| Formula | Case | Method | Remark | E_B(N 1s) (adsorbate-free surface E_vac = 0, calibrated to one experimental line) [eV] | N 1s CLS relative to the substrate component [eV] |
|---|---|---|---|---|---|
| β-Si3N4(0001) (6.0 NH2/nm², 6.0 NH/nm²) | surface N atom (bonded to 2 H and Si, and to Hf of the adsorbate; donating an H bond to N; 0.1 Å below the adsorbate-free surface's top heavy atom; one of 3 alike) beside the adsorbed product of the step Hf-N-H* + SiH2Cl2 → Hf-N-SiH2Cl* + HCl (earlier: HfCl4 binds at N-H and loses Cl as HCl, then NH3 replaces the grafted group's Cl with NH2, releasing HCl (three times)), adsorbate coverage of 0.67 per nm² | HSE06 ΔSCF on r2SCAN+rVV10 geometries | its lab check passed, but had no case like this; the product may have lower forms | 402.43 | 2.00 |